| Formula | Symmetry | Method | Lightest in-plane hole effective mass [m_e] | in-plane hole effective mass anisotropy (max/min) |
|---|---|---|---|---|
| ZrGeTe$_{3}$Se | Cmc2$_{1}$, No. 36 | r2SCAN+rVV10 | 0.46 | 2.2 |